r2SCAN on HSE06 geometries gives the Si_Al–V_N pair in wurtzite AlN (P63mc) (charge -1, spin 1/2, about Cs symmetry, nucleus: N with 4 Al at 1.88 to 2.00 Å, 2.0 Å from the atom with the most spin, mean of 2 alike) a CQ(¹⁴N) of 0.50 MHz and a Voronoi spin population of the atom of 0.035 electrons.

r2SCAN on HSE06 geometries predicts that the N_O–V_O pair in rock-salt MgO (charge 0, spin 1/2, about C2v symmetry, nucleus: N with 6 Mg at 2.04 to 2.09 Å, part of the defect, 4.74 Å from the atom with the most spin) has a CQ(¹⁴N) of 0.93 MHz and a Voronoi spin population of the atom of 0.061 electrons.

r2SCAN on HSE06 geometries gives the B_Si–N_O pair in Si2N2O (Cmc21) (charge 0, spin 1, about C1 symmetry, nucleus: N with 1 B at 1.55 Å and 2 Si at 1.72 to 1.73 Å, 2.53 Å from the atom with the most spin) a CQ(¹⁴N) of -1.92 MHz and a Voronoi spin population of the atom of 0.075 electrons.

r2SCAN on HSE06 geometries predicts that Ga on Zr's site next to N on O's site in monoclinic ZrO2 (P21/c) (charge +1, spin 1/2, on the O site with 3 Zr at a mean 2.09 Å, about C1 symmetry, nucleus: N with 1 O at 1.38 Å, 1 Ga at 1.93 Å and 2 Zr at 2.23 to 2.95 Å, part of the defect and with the most spin) (remark: this charge is never the stable one) has a CQ(¹⁴N) of -5.66 MHz and a Voronoi spin population of the atom of 0.771 electrons.

HSE06 hybrid DFT predicts that the V_N–H_i pair in c-BN (charge +1, spin 1/2, about C3v symmetry, nucleus: N with 4 B at 1.54 to 1.56 Å, 2.21 Å from the atom with the most spin, mean of 3 alike) (remark: the sign means little, as η is near 1) has a CQ(¹⁴N) of 0.23 MHz and a quadrupolar asymmetry parameter ηQ of 0.94.

PBEsol on HSE06 geometries predicts that the C_Si–Hf_Si pair in β-Si3N4 (charge -1, spin 1/2, about Cs symmetry, nucleus: N with 1 C at 1.46 Å and 2 Si at 1.74 to 1.78 Å, 1.46 Å from the atom with the most spin, mean of 2 alike) (remark: the sign means little, as η is near 1) has a CQ(¹⁴N) of -3.07 MHz.

r2SCAN on HSE06 geometries gives the Ca_Hf–N_O pair in monoclinic HfO2 (charge +2, spin 1/2, on the O site with 3 Hf at a mean 2.08 Å, about C1 symmetry, nucleus: N with 2 O at 1.35 to 1.36 Å, 2 Hf at 2.38 to 2.60 Å and 1 Ca at 2.49 Å, part of the defect and with the most spin) a CQ(¹⁴N) of 4.99 MHz and a Voronoi spin population of the atom of 0.607 electrons.